According to r2SCAN+SOC, orthorhombic LaRh2ZnIn2 (Cccm, no. 66) (remark: doubtful: the cell and its end members may not have kept one structure) has an energy of mixing ΔE_mix (reference states: LaRh2Zn3 and LaRh2In3, both in space group P6/mmm) of 12.19 meV atom⁻¹.